DFT results

Formula  System  Functional  Si–N_LG distance (LG: leaving group) [Å]
third intermediate in the aqueous cleavage of the Si-N bond of Si(NH2)2(OH)-NH2 (a cluster model of silicon nitride) by HO2⁻ (keeping its O-O bond)  3 further explicit waters, etchant at 1 mol/L, associative path; at this point: adduct  B3LYP-D4/C-PCM  2.074